Computed values

r²SCAN with HSE06's shift run on melt-quenched amorphous HfO2–Al2O3 (72.6 mol% HfO2, 27.4 mol% Al2O3) (remark: a learned potential made the glass) finished: theoretical Tauc band gap = 5.743 eV, n at 633 nm = 1.951
r²SCAN+rVV10 run on melt-quenched amorphous SnO2–SiO2–In2O3 (60.2 mol% SnO2, 32.3 mol% SiO2, 7.5 mol% In2O3) (remark: a learned potential made the glass) finished: isochoric specific heat capacity from harmonic phonons at 500 K = 0.516 J g⁻¹ K⁻¹, isochoric specific heat capacity from harmonic phonons at 600 K = 0.538 J g⁻¹ K⁻¹
r²SCAN+rVV10 run on melt-quenched amorphous Ge49S51 (at.%) (remark: a learned potential made the glass) finished: mass density = 3.666 g/cc, Young's modulus of elasticity = 37.965 GPa, average number of nearest neighbors per atom = 2.953, mean bond length = 2.354 Å, formation energy per atom = -0.174 eV atom⁻¹
r²SCAN+rVV10 run on melt-quenched amorphous Al0.66Ca0.2Si0.14O1.12N0.23 (remark: a learned potential made the glass) finished: glass-limit thermal conductivity at room temperature from Cahill's formula = 1.3 W/m·K, Cahill–Pohl κ_min in the high-temperature limit = 1.7 W/m·K, longitudinal speed of sound = 7.45 km/s, transverse speed of sound = 4.18 km/s